[HSE06 on r2SCAN geometries] low-density amorphous InGaZnO4 (5.53 g/cm³), O atom (neighbours Zn at 2.01 Å (which has 5 O), Zn at 2.05 Å (4 O), In at 2.16 Å (5 O), In at 2.16 Å (4 O); 3.52 Å from the defect) at an O vacancy (charge +1; the missing O was bonded to 3 In and 1 Zn; nearest metals In at 1.9 Å, Zn at 2.2 Å, In at 2.5 Å, In at 2.8 Å and In at 2.9 Å) (remark: not checked against measurements; a learned potential made the glass; this form is never the stable one in HSE06): isotropic component of the ¹⁷O hyperfine tensor = -92.0 MHz, ¹⁷O hyperfine coupling Axx (smallest-magnitude principal value) = -78.0 MHz, principal ¹⁷O HFCC (middle in magnitude) = -78.0 MHz, ¹⁷O hyperfine tensor eigenvalue of greatest magnitude = -119 MHz